Simulation summary

DFT-r2SCAN run on reduced-density amorphous InGaZnO4 (ρ = 5.53 g cm⁻³), In atom (bonded to 5 O; 3.02 Å from the defect) at an O vacancy holding one H (charge +1; as H on metal; the missing O was bonded to 3 In and 1 Ga; nearest metals Ga at 1.9 Å, In at 2.3 Å, In at 2.4 Å, In at 2.5 Å and In at 3.0 Å) (remark: not checked against measurements; a learned potential made the glass; without the cell's charged background, about 0.2 eV higher per unit of positive charge; with the core hole its sign may differ) finished: In 1s binding energy shift without final-state effects, relative to the In average in the defect-free film = -0.15 eV, initial-state ΔBE(In 1s) vs. the same atom without the defect = 0.13 eV
DFT-r2SCAN run on amorphous mixed oxide of indium, gallium and zinc in the atomic proportions 10:1:1, In atom (neighbours O at 2.07, 2.22, 2.26, 2.29 and 2.30 Å; H at 1.81 Å; nearest metal In at 3.14 Å; 1.81 Å from the defect) at an O vacancy holding two H (charge 0; as two H on metals; the missing O was bonded to 4 In; nearest metals In at 2.1 Å, In at 2.2 Å, In at 2.3 Å, In at 2.3 Å and In at 3.4 Å) (remark: not checked against measurements; a learned potential made the glass; with the core hole its sign may differ) finished: In 1s binding energy shift without final-state effects, relative to the In average in the defect-free film = 0.32 eV, initial-state ΔBE(In 1s) vs. the same atom without the defect = 0.22 eV
DFT-r2SCAN run on amorphous In-Zn-O with In:Zn = 2:1, In atom (bonded to 6 O; 3.47 Å from the defect) at interstitial H (charge -1; as H on metal; nearest metals Zn at 1.6 Å, Zn at 1.7 Å, In at 3.0 Å, Zn at 3.3 Å and In at 3.4 Å) (remark: not checked against measurements; a learned potential made the glass; usually not the lowest form at this charge; without the cell's charged background, about 0.2 eV higher per unit of positive charge; with the core hole its sign may differ) finished: In 1s binding energy shift without final-state effects, relative to the In average in the defect-free film = 0.02 eV, initial-state ΔBE(In 1s) vs. the same atom without the defect = 0.15 eV
DFT-r2SCAN run on amorphous mixed oxide of indium, gallium and zinc in the atomic proportions 4:1:1, In atom (bonded to 5 O; 3.98 Å from the defect) (the lower in shift of 2 such) at an O vacancy (charge 0; the missing O was bonded to 2 In and 1 Ga; nearest metals In at 1.6 Å, In at 1.8 Å, Ga at 2.8 Å, In at 3.2 Å and In at 3.9 Å) (remark: not checked against measurements; a learned potential made the glass; includes a lasting rearrangement of the glass; with the core hole its sign may differ) finished: In 1s binding energy shift without final-state effects, relative to the In average in the defect-free film = -0.01 eV, initial-state ΔBE(In 1s) vs. the same atom without the defect = -0.14 eV